When B substituting for C (next to 1 Si and 3 Ti) in WTiSi3C5 in P3m1 (1 in 20) is calculated with r2SCAN meta-GGA (remark: doubtful: the cells may differ in a second way, such as a distortion that only some of them made, so their differences needn't come from the stated change), the substitution energy is 1.82 eV.
When substitutional S on the F site in BaRhF$_6$ in #166 (1/18 substitution) is calculated with r2SCAN meta-GGA (remark: doubtful: the cells may differ in a second way, such as a distortion that only some of them made, so their differences needn't come from the stated change), the average DOS within approximately ±0.4 eV of the Fermi level is 0.296 states/eV per atom and the DOS spin polarization near E$_F$ is -38.00 %.
We ran r2SCAN+rVV10 on the NiAuSn$_4$(001) surface in #14 (6.6 Å thick layer) and found that its average DOS within approximately ±0.2 eV of the Fermi level is 0.504 states/eV per atom.
We ran DFT (PBEsol) on Cr2MoVN4 in P-6m2 and found that its average DOS within approximately ±0.4 eV of the Fermi level is 0.518 states/eV per atom.